Computed values

| formula | system | functional | remark | integrated s spin density within the atom's PAW sphere [electrons] | p-orbital spin population in the atom's PAW sphere [electrons] |
|---|---|---|---|---|---|
| amorphous In-Ga-Zn oxide (In:Ga:Zn = 1:3:6) | O atom (neighbours Ga at 1.86 Å (which has 4 O), Zn at 2.03 Å (4 O), Zn at 2.06 Å (4 O), Zn at 2.12 Å (4 O); 2.32 Å from the defect) at interstitial H (charge 0; as H on metal; nearest metals Zn at 1.8 Å, Zn at 1.8 Å, Zn at 2.1 Å, Zn at 2.4 Å and Ga at 3.0 Å) | LAK on r2SCAN geometries | a learned potential made the glass; the structure isn't a minimum in HSE06; this form is never the stable one in HSE06 | 0.004 | 0.082 |